{"compound": "Sc3InSi4O14", "space_group": "R-3m", "method": "SevenNet-0 (machine-learned potential)", "isotropic shear modulus μ (Hill approximation) [GPa]": 126.2, "Young's modulus E in the Hill approximation [GPa]": 322.6, "maximum phonon frequency at Γ (simulation cell) [cm^-1]": 845.3, "Hill-averaged Poisson ratio": 0.278, "speed of sound (longitudinal, polycrystalline) [km/s]": 9.400, "speed of sound (shear waves, polycrystal) [km/s]": 5.210}
{"compound": "InAl2AsSb2", "space_group": "Imm2", "method": "PET-OMat-S (machine-learned potential)", "isotropic shear modulus μ (Hill approximation) [GPa]": 26.87, "Young's modulus E in the Hill approximation [GPa]": 68.23, "Hill-averaged Poisson ratio": 0.270, "Vickers hardness HV from an empirical formula [GPa]": 4.057, "speed of sound (longitudinal, polycrystalline) [km/s]": 4.339, "speed of sound (shear waves, polycrystal) [km/s]": 2.437}